We ran r²SCAN molecular dynamics on the recoil ejection of Ti from the surface of clean TiN(100) after substituting O for N at 2.8 nm⁻² (kick along the outward normal to the Ti atom, which has 3 Ti-N and 2 Ti-O bonds to the surface and lies 0.22 Å below the highest atom, 0.71 nm² cell at 0 K, one trajectory after a recoil of 8.224 eV) and found that its rise of the Ti (at 108.16 fs) is 3.54 Å, its rise of the Ti (at 136.23 fs) is 4.03 Å and its rise of the Ti (at 167.1 fs) is 4.52 Å.